Computed values

At the r2SCAN on r2SCAN+rVV10 geometries level, one Xe atom in SiO2 with an amorphous structure (lowest-energy site in one cell, centered 3.54 Å from the nearest atom of the pristine glass, shortest contact Xe–O 3.58 Å) (remark: not checked against measurements; a learned potential made the glass) shows an E_sol (vs. free gas, < 0 if bound) of -0.12 eV.